{"compound": "(Ni0.75Mg0.25)2V2O7", "space_group": "P2_1/c", "system": "statistically disordered mixed crystal", "method": "r²SCAN+U", "E_mix [meV/atom]": 0.1, "interaction parameter Ω [eV per shared site]": 0.003, "net spin magnetization [μ_B/atom]": 0.00}
{"compound": "TaFeRuIr", "space_group": "Pmmm", "method": "DFT (r2SCAN)", "principal EFG component Vzz at the Ta site [×10²¹ V/m²]": 3.89, "magnitude of the Ta quadrupole coupling constant [MHz]": 298, "highest nuclear quadrupole resonance frequency of tantalum [MHz]": 63.8}
{"compound": "CuZn2GaTe4", "space_group": "I-42m", "system": "neutral missing gallium atom, in the gallium-rich limit", "method": "r²SCAN+rVV10", "unrelaxed E_form [eV]": 2.87}
{"compound": "C16H13N3O5", "space_group": "P2_1", "method": "r²SCAN+rVV10", "avg. Bader charge (C) [e]": 0.17, "avg. Bader charge (H) [e]": 0.07, "avg. Bader charge (N) [e]": -0.14}
{"compound": "Ti2CoPdCu2Al2", "space_group": "P-4m2", "method": "r²SCAN+SOC", "anisotropy constant K [MJ/m³]": 0.011, "magnetocrystalline energy [meV per magnetic atom]": 0.0075}
{"compound": "Cs2HgSb4S8", "space_group": "P-1", "method": "r²SCAN+rVV10", "principal EFG component Vzz at the Hg site [×10²¹ V/m²]": -29.5, "EFG asymmetry (Hg)": 0.29, "magnitude of the Hg quadrupole coupling constant [MHz]": 276, "highest nuclear quadrupole resonance frequency of mercury [MHz]": 140}
{"compound": "CoAsS", "space_group": "Pmn2_1", "system": "fluorine atom occupying a sulfur lattice site", "method": "hybrid DFT (HSE06)", "remark": "further charges may be stable", "ε(+1/0) − Ev [eV]": 0.04, "Ec − ε(+1/0) [eV]": 0.78}
{"compound": "ZnTiN2", "space_group": "Pna21", "method": "DFT (r2SCAN)", "RMS atomic displacement (Zn, a axis, 298 K) [Å]": 0.080, "square root of the b-axis mean-square displacement of Zn at 298 K [Å]": 0.078, "rms thermal displacement of Zn atoms parallel to c at 298 K [Å]": 0.082, "RMS atomic displacement (Ti, a axis, 298 K) [Å]": 0.061, "square root of the b-axis mean-square displacement of Ti at 298 K [Å]": 0.063, "rms thermal displacement of Ti atoms parallel to c at 298 K [Å]": 0.070}
{"compound": "monoclinic WO3", "space_group": "P21/c", "system": "Sb on W's site, site 4e at 0.03 0.03 0.28", "method": "r²SCAN with HSE06 band edges", "ZPL of the conduction-band-to-defect transition (initial charge state 0) [eV]": 1.99, "relaxation energy for electron capture in charge state 0 [eV]": 1.11, "mean energy of the phonons coupled to electron capture by a center of charge 0 [meV]": 56, "HR factor S, lower limit (e⁻ capture, charge state 0)": 20.0, "classical nonradiative multiphonon (NMP) barrier for electron capture in charge state 0 [eV]": 0.17, "luminescence band maximum for radiative capture of an electron by the defect with charge 0 [eV]": 0.88}
{"compound": "pyrochlore Y2Ti2O7", "system": "geometry optimized with r2SCAN", "method": "G₀W₀@HSE06", "computed energy gap [eV]": 4.95}
{"compound": "ScMnCuSi2", "space_group": "I-4m2", "method": "r²SCAN+SOC", "m_orb(Mn) for M ∥ c [μ_B]": 0.010, "local orbital moment on Mn for spin quantisation along the a axis [μ_B]": 0.016}
{"compound": "Ca2Ti3O8", "space_group": "C2/m", "system": "oxygen self-interstitial, under the most favorable growth conditions for the defect", "method": "r²SCAN with HSE06 band edges", "remark": "further charges may be stable", "energy of formation for net charge +3 with the electron chemical potential at the VBM [eV]": -1.34, "energy of formation for net charge +2 with the electron chemical potential at the VBM [eV]": -0.46}
{"compound": "LiBa2ReN4", "space_group": "P2_1/m", "system": "barium-on-lithium antisite defect, under the most favorable growth conditions for the defect", "method": "r²SCAN with HSE06 band edges", "remark": "further charges may be stable", "defect formation energy E^f for a mid-gap Fermi level [eV]": 0.34}
{"compound": "CrMnFeGe", "space_group": "I-4m2", "method": "DFT (r2SCAN)", "PDOS(EF) of chromium 3d orbitals per eV per atom of Cr": 0.62, "PDOS(EF) of manganese 3d orbitals per eV per atom of Mn": 0.46, "PDOS(EF) of iron 3d orbitals per eV per atom of Fe": 0.88, "PDOS(EF) of germanium 4s orbitals per eV per atom of Ge": 0.028, "PDOS(EF) of germanium 4p orbitals per eV per atom of Ge": 0.19}
{"compound": "Fe3RhPt4", "space_group": "Pmma", "method": "r²SCAN+SOC", "m_orb(Rh) for M ∥ c [μ_B]": 0.044, "local orbital moment on Rh for spin quantisation along the a axis [μ_B]": 0.037}
{"compound": "Ag2PbGeS4", "space_group": "Ama2", "method": "DFT (r2SCAN)", "vib. free energy (200 K) [meV/atom]": -4}